Computed values

| Crystal | Symmetry | Case | Method | Remark | Result |
|---|---|---|---|---|---|
| Ti₂Pd₂Au₂InAl | P4̄m2 | neutral Au-on-Ti antisite defect (AuTi) (8-fold site), 32-site supercell, all Δμ = 0 relative to the elemental phases | rev-vdW-DF2 | doubtful: it includes the strain energy of another functional's geometry | ΔE_f 1.42 eV |
| Y2HfPt3Si4 | P-4m2 | neutral Y vacancy, 30-atom cell, from the pure elements | PBEsol | - | ΔE_f 4.39 eV |
| Hf₂Mo₂C₃Si | P3m1 | - | HISS+SOC | - | density of states N(E) averaged over approximately E_F ± 0.4 eV 0.299 states/eV per atom |
| magnesium vanadium oxide MgV₂O₄ | P3m1 | Mn at the vanadium position (Mn_V) (site 6 of 6), 1 in every 12 substituted | r2SCAN | - | density of states N(E) averaged over approximately E_F ± 0.4 eV 0.382 states/eV per atom; spin polarization around the Fermi energy 99.78 %; total spin moment per cell 26 μB; largest local spin magnetic moment μ_spin 4.100 μB |
| Ca2CuAgTe2F2 | P-4m2 | - | PBEsol | - | atomic volume 19.2 A^3/atom |
| Hf-Zr-Ru-Co compound HfZrRuCo | F4̄3m | (110) surface plane, slab thickness = 6.7 Å | PBEsol | - | surface energy per unit area 2.07 J m⁻² |
| Y2ScGa6 | P6/mmm | (10-10) surface, 6.3 Å film | HSE06 | - | calculated E_gap 0.00 eV |
| Au2GeSb | R-3m | (11-20) surface, 4.0 Å film | r2SCAN+SOC | - | density of states N(E) averaged over approximately E_F ± 0.2 eV 0.399 states/eV per atom |
| potassium sodium palladium sulfide KNaPdS₂ | Cmc2₁ | neutral K interstitial (Kᵢ), 50-atom supercell | r2SCAN | - | maximum host-atom displacement Δr_max 2.205 Å |
| barium phosphide Ba₅P₄ | Cmce | (001) surface plane, slab thickness = 12.5 Å | HSE12s | - | calculated E_gap 1.03 eV |
| Ge₅S₂SeTe₂ | Cm | (010) surface plane, slab thickness = 7.9 Å | HSE06 | - | EA 4.21 eV |
| Cd₄Hg₂Se₅Te | P3m1 | neutral Te monovacancy (VTe), 48-site supercell, all Δμ = 0 relative to the elemental phases | r2SCAN | - | ΔE_f 2.45 eV |
| Y-Au-Cu-In compound YAuCuIn | - | (110) film, roughly 10 Å in thickness, outermost Au sites occupied by Cd | MGGAC | - | density of states N(E) averaged over approximately E_F ± 0.2 eV 0.530 states/eV per atom |
| BaSnS3 | Pnma | - | PBEsol | - | atomic volume 25.1 A^3/atom |
| Zr-Co-Ni-Zn compound ZrCoNiZn | F4̄3m | neutral Ni-on-Co antisite defect (NiCo), 32-atom supercell | r2SCAN | doubtful | largest local spin magnetic moment μ_spin 1.234 μB |
| Hf-Co-Ag compound HfCo₄Ag | F4̄3m | - | PBEsol+DMFT | - | largest screened d-shell local moment in the paramagnetic phase 0.632 μB; maximum instantaneous local moment of a d shell 1.549 μB |